First-principles data

| formula | space group | functional | electron effective mass [electron masses] |
|---|---|---|---|
| ordered AlAs$_{0.8}$Sb$_{0.2}$ | R3m, #160 | PBEsol | 0.32 |
| Ag$_{2}$HfWO$_{6}$ | R$\bar{3}$, #148 | vdW-DF3-opt2 | 0.50 |
| TiSiC2 | P63mc | PBEsol | 0.35 |
| BeZn3S4 | P-4m2 | TASK | 0.38 |